First-principles data

1. x = 1.75 composition of a-SiOₓ modeled by Si40O70, reaction Si-O + HCl → Si-Cl + H-O of one molecule with one Si-O bond, cleavage of one 1.65 Å bond selected for a low-lying TS, attacked Si coordinated to 3 O and 1 Si, departing O to 2 Si, bond angle 146° at that O: PBE0-D3(BJ) on r2SCAN+rVV10 geometries (remark: not checked against measurements; the glass is a bond-switching model) relative energy ΔE of the reactant complex (free gas + empty glass = 0) -0.46 eV
2. B/P co-doped amorphous silica (3 B and 2 P per 14 Si, Si28B6P4O75 supercell), reaction P=O + HCl → P(Cl)-OH of one molecule with one P=O bond, for a typical P=O bond of 1.45 Å, d(P–O) = 1.45, 1.57, 1.57, 1.58 Å at the attacked P, doubly bonded O coordinated to 1 P: r2SCAN+rVV10 (remark: not checked against measurements; the glass is a bond-switching model) relative energy ΔE of the reactant complex (free gas + empty glass = 0) -0.59 eV